Computed values

Within rev-vdW-DF2//r2SCAN+rVV10, the etch step F2(g) → F (on a further Si and a further Si) + F (on a further Si), with the surface's Si-Si parted (the first reaction of F2 near the Si-Ge back bond of (*Ge)SiF3; once the site has reacted with 2 F2; Ge in place of two of the site's Si neighbours) on (2×1) Si(100) with F on every dimer atom, one each (periodic surface cell, 1.18 nm² in area) (remark: not checked against measurements) is found to have a reactant adsorption energy before reaction (negative means binding) of -0.11 eV and a product energy with respect to the separated reactants of -5.51 eV.